Computed values

Calculations on a substitutional magnesium impurity at the scandium site in O5 Sc2 Sr2 (C2/m) with the study of a defect (r2SCAN, against HSE06's band edges) yield a dopant's formation energy in mid-gap of -0.39 eV.
With the study of a defect (r2SCAN, against HSE06's band edges), we obtain for a substitutional lithium impurity at the beryllium site in BeTe (beryllium telluride) (F-43m) a dopant's formation energy in mid-gap of 0.10 eV.
With the study of a defect (r2SCAN, against HSE06's band edges), we obtain for a substitutional aluminum impurity at the titanium site in O8 Sn1 Ti3 (Immm) a dopant's formation energy in mid-gap of 0.10 eV.
With the study of a defect (r2SCAN, against HSE06's band edges), we obtain for a substitutional lithium impurity at the zinc site in P4 Si1 Sn1 Zn2 (I-4) a dopant's formation energy in mid-gap of 0.32 eV.
With the study of a defect (r2SCAN, against HSE06's band edges, with one trapped carrier's self-interaction removed), we obtain for Li on Be's site in zinc-blende BeS (F-43m) a dopant's formation energy in mid-gap of 0.31 eV.
Calculations on a substitutional magnesium impurity at the scandium site in scheelite-type scandium vanadate (I4₁/a) with the study of a defect (r2SCAN, against HSE06's band edges) yield a dopant's formation energy in mid-gap of 1.03 eV.